DFT results

crystal, system, functional, remark, D(0 K) [eV]
the gas-phase dissociation HONO⁻ → NO2⁻ + H, parent molecule: nitrous acid, ωB97M-V//ωB97X-D3(BJ), not checked against measurements, 1.41